{"compound": "a single Co adatom on Pt(100)", "method": "r²SCAN+rVV10", "distance to the nearest Pt atom (at the easiest hop's saddle) [Å]": 2.35, "height above the clean surface's outermost atom (at the easiest hop's saddle) [Å]": 1.84, "Bader charge (at the easiest hop's saddle) [e]": 0.60, "magnitude of its Hirshfeld spin moment (at the easiest hop's saddle) [μB]": 2.42}